{"formula": "4H-carborundum", "sg": "#186", "case": "Ag on the Si site (Ag_Si), 4H polytype, charge -2, spin 1/2, on the hexagonal site of Si, about C1 symmetry, nucleus: Ag with 4 C at 2.14 to 2.16 Å, part of the defect, 2.15 Å from the atom with the most spin", "xc": "r2SCAN on HSE06 geometries", "remark": "transition-metal guests' couplings missed their lab check; the orbital term is left out, and may be large", "anisotropic ¹⁰⁷Ag hyperfine constant b (A∥ = a + 2b) [MHz]": -19.2}
{"formula": "cubic diamond (carbon)", "case": "substitutional Ag dopant (Ag_C), charge -1, spin 1, about C3v symmetry, nucleus: Ag with 12 C at 1.89 to 2.57 Å, part of the defect and with the most spin", "xc": "r2SCAN on HSE06 geometries", "remark": "transition-metal guests' couplings missed their lab check; the orbital term is left out, and may be large", "anisotropic ¹⁰⁷Ag hyperfine constant b (A∥ = a + 2b) [MHz]": 17.6}